| Compound | Symmetry | Theory | Volume [Å³ per atom] |
|---|---|---|---|
| Nb2W2CN | P4mm | r2SCAN+rVV10 | 12.8 |